compound, symmetry, case, theory, remark, result
Ru(0001) (clean surface), -, "reaction Hf(NMe2)4 → C8H23HfN4* + H* (by C-H scission; Hf(NMe2)4 = tetrakis(dimethylamido)hafnium) at a full inhibitor layer of trichloro(propyl)silane (bound by Si(nPr)Cl3 → SiC3H7Cl* + 2 Cl*; 1.3 per nm²), surface cell area 1.57 nm², p = 10 Pa", transition-state theory on rev-vdW-DF2//r2SCAN+rVV10, not checked against measurements; assumes that the H is carried off; with estimated vibrations, "log₁₀ of the net reaction rate per surface site (s⁻¹) at 150 °C, side reactions ignored 4.1; log₁₀ of the net reaction rate per surface site (s⁻¹) at 250 °C, side reactions ignored 3.4; log₁₀ of the net reaction rate per surface site (s⁻¹) at 350 °C, side reactions ignored 1.9"
a-InGaZnO4 obtained at a quenching rate of 270 K ps⁻¹, -, "Zn atom (bonded to 4 O at 1.92 to 2.09 Å), defect-free quenched configuration #1", DFT-r2SCAN, such values missed their lab check; a learned potential made the glass, ⁶⁷Zn NQCC (C_Q) -20.4 MHz; asymmetry η_Q of the quadrupole coupling tensor 0.77
6R-calcium disilicide, R-3m, -, TASK, not checked against measurements, "S_F, summed over both spins 5.89 Å⁻²; average carrier speed at the Fermi level 6.62 ×10⁵ m/s; DOS at E_F 0.129 states/(eV atom)"
amorphous HfO2 surface with an OH density of 6.7 nm⁻², -, "reaction O-H* + RuCp2 → O-Ru(C5H5)* + CpH (RuCp2 = bis(cyclopentadienyl)ruthenium), surface cell area 1.19 nm², p = 10 Pa", transition-state theory on r2SCAN+rVV10, this method missed its lab check on sticking probabilities; one patch of a glass that a learned potential made, "log₁₀ of the net reaction rate per surface site (s⁻¹) at 150 °C, side reactions ignored -13.9; log₁₀ of the net reaction rate per surface site (s⁻¹) at 250 °C, side reactions ignored -11.1; log₁₀ of the net reaction rate per surface site (s⁻¹) at 350 °C, side reactions ignored -9.3; log₁₀ of the net reaction rate per surface site (s⁻¹) at 450 °C, side reactions ignored -8.1"
pair of neutral Nb and I atoms in vacuum, -, "lowest-energy state found, zero impact parameter, as a function of c.m. collision energy", scalar-relativistic r2SCAN, not checked against measurements, internuclear separation at closest approach for E = 1000 eV 0.708 Å; internuclear separation at closest approach for E = 3000 eV 0.506 Å
"gadolinium-doped AlN, hexagonal BN-like polymorph with planarity enforced, 8.33% cation-site doping", -, "epitaxially strained to the (0001) plane of the wurtzite phase at -2% biaxial strain, single Al44Gd4N48 SQS", DFT-r2SCAN, the same calculation in HSE06 missed its lab check; 4f levels left out, theoretical band-gap energy (counting any defect levels) 3.27 eV
reaction CuHCl(g) → CuH(g) + Cl(g), -, -, r2SCAN-D4//ωB97X-D3(BJ), not checked against measurements; the double hybrid and the other functionals disagree, BDE at 0 K 2.68 eV
the reaction Al(dmap)(CH3)* → Al(CH3)* + dmap* on Al-terminated θ-CuAl2(001), -, dmap: 1-dimethylamino-2-propoxide, RPBE//rev-vdW-DF2, the surface itself rearranges, "forward barrier E_a,fwd, referenced to the adsorbed reactant 0.94 eV"
cyclo[C(CHCH2)CCHCHCH] adsorbed on Si-terminated IrSi(011) (axes b < a < c), -, -, rev-vdW-DF2, -, net Bader charge of the adsorbate -1.41 e; ΔΦ upon adsorption (1 adsorbate per 1.57 nm²) -0.40 eV; highest harmonic wavenumber of the adsorbate 3119 1/cm
"α-quartz SiO2(0001) with 9.7 geminal silanols per nm², then modified (added HCl: 4.2 per nm²)", -, "recoil ejection of H3O from the surface, kick along the outward normal to the group H3O as a whole, which has no covalent bonds to the surface and whose O is outermost, 1.44 nm² cell at 0 K", PBEsol on r2SCAN geometries, "not checked against measurements; it's an ion on the surface but leaves neutral, so this includes moving an electron", unrelaxed removal energy of neutral H3O (all atoms fixed) 6.42 eV
a-In–Ga–Zn–O with cation ratio In:Ga:Zn = 5:1:3, -, "Zn atom (bonded to 4 O at 1.93 to 2.06 Å), defect-free quenched configuration #3", HSE06 on r2SCAN geometries, such values missed their lab check; a learned potential made the glass, ⁶⁷Zn NQCC (C_Q) 10.5 MHz
polar orthorhombic zirconium dioxide, -, interstitial Mn (Mn_i), DFT-HSE06, a lower state may be missing; less sure for a partly filled d or f shell; a charge may not be stable; the host's gap may be too narrow; this method missed its lab check, donor level (+/0) above E_v 4.37 eV; donor level (+/0) below E_c 1.16 eV; acceptor level (0/-) above E_v 4.48 eV; acceptor level (0/-) below E_c 1.05 eV
short-circuited Mo(110)/Hf0.5Zr0.5O2(001)/Mo(110) capacitor with a polar Pca2_1 film, -, "bcc molybdenum constrained to the film's in-plane cell, ordered alloy 8 cationic layers thick, one domain, sharp interfaces, 1/6 surplus oxygen per outer-layer cation on the top-electrode side, polarization defined against cubic fluorite and pointing away from that side", PBEsol on r2SCAN+rVV10 geometries, not checked against measurements; includes any change in the interface's reconstruction, "energy of the oxidized interface relative to the stoichiometric one (uncorrected, referenced to O2 at 0 K) -3.92 eV per O added"
the reaction CH3NCH2* → CH3NCH* + H* on Co/Si-terminated CoSi(100), -, -, r2SCAN+rVV10//rev-vdW-DF2, the same calculation in rev-vdW-DF2 missed its lab check; the slab's lower magnetic state isn't used, "forward barrier E_a,fwd, referenced to the adsorbed reactant 0.63 eV; energy of the activated complex relative to the reactant in the gas phase -1.49 eV"
ordered GeSe0.75S0.25, P-1, "F replacing S (F_S), alloy with an ordered atomic arrangement", r2SCAN+rVV10 with HSE06 band edges, this method missed its lab check, transition level (+/-) above E_v 0.93 eV; transition level (+/-) below E_c 0.53 eV
the gas-phase dissociative electron attachment e⁻ + NiFCl → NiCl + F⁻, -, -, ωB97M-V//ωB97X-D3(BJ), not checked against measurements; an electronic state is unsure, 0 K thermochemical threshold energy 1.28 eV
zinc blende AlN with Yb on 16.7% of the cation sites, -, "stress-free, one quasi-random Al40Yb8N48 cell", r2SCAN+rVV10, not checked against measurements, total energy relative to the wurtzite structure 79.3 meV per formula unit
SiH3(NiPr2) adsorbed on the clean Mo(110) surface, -, "not dissociated, surface concentration 0.89E14 cm-2", r2SCAN+rVV10, "at best metastable, as a reacted form is lower in r2SCAN+rVV10", "substrate deformation energy E_def,sub 0.18 eV; deformation energy of the adsorbate 2.41 eV; interaction energy between the deformed adsorbate and the deformed surface -5.76 eV; nonlocal correlation contribution to the adsorption energy (dispersion) -0.87 eV"
clean Si(100)-p(2×2) asymmetric-dimer surface after addition of 10.2 Cl/nm², -, "one impact of a neutral 25 eV Ar atom, incident along the normal, aimed at a point 0.1 Å from the middle of the widest gap between the top atoms, on a line that passes 0.29 Å from Cl 1.1 Å below the top and 0.60 Å from Si 3.0 Å below the top, slab at 0 K, at the moment of the greatest force on the projectile", r2SCAN+rVV10 on r2SCAN geometries, "not checked against measurements; one trajectory, not a mean", "relative potential energy (reference: substrate at rest, projectile far from the surface) 13.09 eV"
formation of Si(OH)(CH3)2(OSiH3) and SiH3(OH) from Si(CH3)2(OSiH3)2 and H2O in aqueous solution, -, "pure water as a continuum only, non-dissociated solutes at 1 mol/L", r2SCAN-D4/SMD//B3LYP-D4, checked against only a few measurements, Gibbs free energy of reaction at 25 °C 7.0 kJ/mol
C2H4 on Al/Sc-terminated Al3Sc(111) with 13.8 preadsorbed N atoms/nm², -, lateral cell area: 1.16 nm², rev-vdW-DF2, the surface itself rearranges; the layer rearranges into a lower form than its reference; the layer is metastable, nearest surface Al distance from adsorbate C 2.04 Å; nearest surface Sc distance from adsorbate C 2.36 Å; longest carbon-hydrogen bond length in the adsorbate 1.11 Å; d_C–C of the adsorbed species 1.56 Å
wurtzite BeO, P63mc, N on O's site, DD-RSH-CAM, this method missed its lab check on levels, zero-phonon line (ZPL) for electron capture at q = 0 7.44 eV; Franck–Condon relaxation energy on electron trapping by the 0 charge state 1.87 eV; mean phonon energy of the q → q − 1 electron-capture transition with q = 0 102 meV; Huang–Rhys factor (lower bound) for electron capture in the 0 charge state 18.4; classical activation energy for non-radiative electron capture by a centre of charge 0 4.16 eV; peak emission energy E_em for electron capture at charge 0 (if radiative) 5.57 eV
pristine β-Mo2N(001), -, surface N atom (bonded to 5 Mo; level with the surface's top heavy atom; one of 8 alike), r2SCAN+rVV10, -, shortest N-Mo bond distance 2.14 Å; d_max(N–Mo) 2.18 Å
pristine Mo(110) compared to a-SiO2 with a surface OH density of 4.1 per nm², -, "initial uptake of Mo(CO)6 after the inhibitor methanesulfonic acid (100 Pa; a full layer wherever it stays), 10 Pa precursor partial pressure", transition-state theory on rev-vdW-DF2//r2SCAN+rVV10 (no better than guessing on published processes), "this method missed its lab check on sticking probabilities; first steps on ideal surfaces, not a film's selectivity; one patch of a glass that a learned potential made; the slab has a lower form; this approach missed its lab check on selectivity; uptake on Mo(110) may be too low", log10 of the ratio of the uptake rate on Mo(110) to that on SiO2 at 150 °C -2.3